interstitial B at the Σ7 (321)[-111] symmetric tilt grain boundary in CsCl-type NiAl, solute coverage of 1.09 nm⁻² by RPBE (remark: not checked against measurements) -> minimum E_seg with respect to an equivalent bulk NiAl site (negative if bound) -2.40 eV